{"compound": "orthorhombic Ni2Co2MgY", "space_group": "Imm2", "system": "(001) surface plane", "method": "r2SCAN", "surface energy [J/m2]": 1.80}
{"compound": "orthorhombic Pb2PtNa", "space_group": "Cmcm", "system": "(130) surface plane", "method": "r2SCAN", "surface energy [J/m2]": 0.47}
{"compound": "Ir2HfIn", "space_group": "I4/mmm", "system": "(110) surface", "method": "r2SCAN", "surface energy [J/m2]": 2.21}
{"compound": "hexagonal GaFeMn", "space_group": "P63/mmc", "system": "(21-30) surface plane", "method": "r2SCAN", "surface energy [J/m2]": 1.77}
{"compound": "monoclinic ordered AgGaTe0.5S1.5", "space_group": "C2", "system": "(101) surface plane", "method": "r²SCAN+rVV10", "remark": "perhaps lowered by a distortion", "surface energy [J/m2]": 0.55}
{"compound": "orthorhombic Ni2CoTa", "space_group": "Amm2", "system": "(011) surface plane", "method": "r2SCAN", "surface energy [J/m2]": 2.58}
{"compound": "A15-type V3Ge", "system": "(111) surface plane", "method": "r2SCAN", "surface energy [J/m2]": 2.36}
{"compound": "trigonal VCa2O3", "space_group": "P-3m1", "system": "(10-12) surface plane", "method": "r2SCAN", "surface energy [J/m2]": 0.92}
{"compound": "orthorhombic BiSnLa", "space_group": "Cmcm", "system": "(111) surface plane", "method": "r2SCAN", "surface energy [J/m2]": 0.75}
{"compound": "CrIn4", "space_group": "Im-3m", "system": "(100) surface", "method": "r2SCAN", "surface energy [J/m2]": 0.87}
{"compound": "hexagonal InPd2Sr", "space_group": "P63/mmc", "system": "(10-13) surface plane", "method": "r2SCAN", "surface energy [J/m2]": 0.87}
{"compound": "trigonal Mg3P2", "space_group": "P-3m1", "system": "(10-12) surface plane", "method": "r2SCAN", "surface energy [J/m2]": 0.70}
{"compound": "trigonal Ir2Ba4O9", "space_group": "P321", "system": "(10-11) surface plane", "method": "r2SCAN", "surface energy [J/m2]": 0.70}
{"compound": "TiFePt2", "space_group": "P4/mmm", "system": "(101) surface", "method": "r2SCAN", "surface energy [J/m2]": 2.38}
{"compound": "monoclinic GaCo4Fe", "space_group": "C2/m", "system": "(310) surface plane", "method": "r2SCAN", "surface energy [J/m2]": 2.09}
{"compound": "monoclinic MnBiCa2O6", "space_group": "P21/c", "system": "(11-2) surface plane", "method": "r2SCAN", "surface energy [J/m2]": 0.73}
{"compound": "trigonal Ti9O2N4", "space_group": "P-3c1", "system": "(11-23) surface plane", "method": "r2SCAN", "surface energy [J/m2]": 2.06}
{"compound": "wurtzite ZnTe", "space_group": "P63mc", "system": "(11-20) surface", "method": "r²SCAN+rVV10", "surface energy [J/m2]": 0.40, "measured": "ZnTe (F-43m): surface energy 0.56 J/m² ((110) face, fracture energy, fracture experiments)"}
{"compound": "Zr2CuGe4", "space_group": "Cmcm", "system": "(061) surface", "method": "r2SCAN", "surface energy [J/m2]": 1.37}
{"compound": "SrCa3O4", "space_group": "Cmmm", "system": "(100) surface", "method": "r2SCAN", "surface energy [J/m2]": 0.71}
{"compound": "La2Rh2Sn", "space_group": "C2/c", "system": "(11-1) surface", "method": "r2SCAN", "surface energy [J/m2]": 1.02}
{"compound": "Cd5Te4Se", "space_group": "P3m1", "system": "(11-20) surface", "method": "r²SCAN+rVV10", "surface energy [J/m2]": 0.33}
{"compound": "stannite InZn2CuS4", "system": "(102) surface plane", "method": "r2SCAN", "surface energy [J/m2]": 0.56}
{"compound": "chalcopyrite SnCdSb2", "system": "(101) surface plane", "method": "r²SCAN+rVV10", "surface energy [J/m2]": 0.61}